First-principles data

r2SCAN+U run on orthorhombic CaLaTiO₄ in Aem2 finished: E_form = -3.42 eV/atom
r²SCAN run on orthorhombic K₃Pd₂O₄ in Cmcm finished: E_form = -1.16 eV/atom
HSE06 run on orthorhombic ordered Na₀.₇₅Li₀.₂₅F in Cmmm finished: calculated minimum direct band gap = 9.01 eV, calculated E_gap with SO coupling = 8.99 eV
r²SCAN run on orthorhombic DyNiSi₂ in Cmcm finished: E_form = -0.89 eV/atom
r2SCAN+U run on CoMnCr2O6 in R3 finished: mean atomic volume = 9.7 Å³/atom
r2SCAN+rVV10 shifted to the HSE06 gap run on Ba2HTeF in I-4m2 finished: zero-frequency electronic refractive index = 2.17, ion-clamped dielectric constant = 4.69, n at 589 nm = 2.29, birefringence Δn at long wavelengths = 0.040, birefringence at 589 nm = 0.047, direct absorption onset at α = 1 μm⁻¹ = 3.03 eV
r²SCAN run on monoclinic Ca₃MoO₆ in C2/m finished: mean atomic volume = 13.0 Å³/atom
r²SCAN run on rhombohedral Y₂Co₂Ni₁₅ in R-3m finished: average QTAIM charge of Y = 1.76 e, average QTAIM charge of Co = 0.15 e, average QTAIM charge of Ni = -0.25 e
r²SCAN run on orthorhombic Sr₆Au₅Sn in Immm finished: resistivity–mean free path product along the worst axis = 25.2 ×10⁻¹⁶ Ω m²
r²SCAN run on RhIr2Pd in R-3m finished: resistivity–mean free path product along the worst axis = 6.08 ×10⁻¹⁶ Ω m²
r2SCAN+U run on Cu3Co3Te2O12 in I213 finished: absolute value of the spin moment μS at the Cu site (SOC included) = 0.68 μB, absolute value of the spin moment μS at the Co site (SOC included) = 2.58 μB, net spin magnetic moment including spin–orbit interaction = 6.00 μB per formula unit
HSE06 run on orthorhombic CsCaZrF₇ in Cmcm finished: calculated band gap = 8.41 eV
r²SCAN run on Co2Si3 in P-4c2 finished: Co 3d PDOS per atom integrated over occupied states = 8.0, occupied Co 3d band center relative to the Fermi level = -2.85 eV, Si 3p PDOS per atom integrated over occupied states = 2.7, occupied Si 3p band center relative to the Fermi level = -5.28 eV
r²SCAN run on monoclinic LaGaGe in Cc finished: colour parameter L* = 73, CIELAB a* = 3, CIELAB b* = -1, chroma (C*ab) = 3
r2SCAN+U run on monoclinic Li₄NiPtO₆ in C2 finished: average Bader volume per Li atom = 2.8 Å³, average Bader volume per Ni atom = 6.7 Å³, average Bader volume per Pt atom = 12.1 Å³, average Bader volume per O atom = 12.1 Å³
r2SCAN+rVV10 run on triclinic PdS₆I₂ in P-1 finished: me* = 1.00 m0
r2SCAN + SOC run on Na6MgO4 in P63mc finished: spin-splitting energy ΔE (VB) = 0.00 meV, spin-orbit-induced spin splitting in the conduction band = 0.00 meV
r²SCAN run on hexagonal Sc₃FeAl₃Si₂ in P-62m (remark: metallic, and in good metals electrons carry most of the heat) finished: K/μ = 1.24, longitudinal sound velocity = 7.84 km s⁻¹, transverse elastic wave velocity vt = 4.89 km s⁻¹, average elastic wave velocity vm = 5.39 km s⁻¹, characteristic Debye temperature Θ = 628 K, minimum lattice thermal conductivity κ_min = 1.5 W/(m·K)
r²SCAN run on VCr3Ir4 in I4/mmm finished: mean atomic volume = 13.7 Å³/atom
r2SCAN+rVV10 run on rhombohedral TlAgB₂Cl₈ in R-3 finished: Vzz(Tl) = -1.11 ×10²¹ V/m², asymmetry parameter η of the Tl EFG tensor = 0.00, Vzz(Ag) = -1.33 ×10²¹ V/m², asymmetry parameter η of the Ag EFG tensor = 0.00, Vzz(B) = -0.125 ×10²¹ V/m², asymmetry parameter η of the B EFG tensor = 0.00
r2SCAN+rVV10 run on triclinic C₂₄H₃₂N₄O₆ in P-1 finished: ΔE_hull = 136 meV per atom, cohesive energy of the solid = 4.77 eV/atom, mass per unit volume = 1.45 g/cm^3
r²SCAN run on MnAu in P4/mmm finished: ε2^inter(3 eV) = 15, ε2^inter(5 eV) = 6.2
r²SCAN run on orthorhombic NiPS in Pmn2₁ finished: magnetic polarization J = 0.15 T, Fermi-level spin polarization = -9 %
r²SCAN run on hexagonal ZrNbGaC in P-6m2 finished: bulk modulus B = 164 GPa
HSE06 run on monoclinic LiCd₂(SeO₃)₂(OH) in P2₁/c finished: calculated band gap = 5.12 eV
r²SCAN run on cubic ScZrNiRu in F-43m finished: Sc 3d PDOS per atom integrated over occupied states = 1.8, occupied Sc 3d band center relative to the Fermi level = -2.42 eV, Zr 4d PDOS per atom integrated over occupied states = 3.0, occupied Zr 4d band center relative to the Fermi level = -2.67 eV, Ni 3d PDOS per atom integrated over occupied states = 8.8, occupied Ni 3d band center relative to the Fermi level = -2.22 eV
r2SCAN+rVV10 run on Rb2VAs2 in Ibam finished: minimum vanadium–arsenic bond distance d_min = 2.41 angstrom, minimum rubidium–arsenic bond distance d_min = 3.47 angstrom
r²SCAN run on monoclinic La₂PtSi₂ in C2/m finished: resistivity–mean free path product along the worst axis = 61.1 ×10⁻¹⁶ Ω m²
r2SCAN+rVV10 run on monoclinic C₁₄H₈ClCuN₅O₄ in Cc finished: hole eff. mass (c direction) = 10 m0
r²SCAN run on orthorhombic ScHf₅Rh₆ in Cmmm finished: mean atomic volume = 17.1 Å³/atom
r²SCAN run on monoclinic MnTiVSe₂S₂ in Cm finished: rigidity modulus = 39.1 GPa, Young modulus = 97.1 GPa, Poisson ratio = 0.24, mass per unit volume = 4.64 g/cm^3, bulk modulus B = 62.1 GPa, universal elastic anisotropy (AU) = 0.19
r²SCAN run on Hg3(PO4)Cl in P213 finished: electron DOS effective mass = 4.5 m0, effective conduction band density of states (300 K) = 2.4e+20 per cm³, energy separation to the next conduction band = 0.00 eV, hole effective mass mp* = 5.7 m0, hole DOS effective mass = 10 m0, valence-band effective DOS at 300 K = 8e+20 per cm³